Task: estimate the DD-RSH-CAM with spin-orbit coupling result for CdSiAsP (I212121).
Answer: calculated lowest direct band-to-band transition energy minus band gap in DD-RSH-CAM 0.00 eV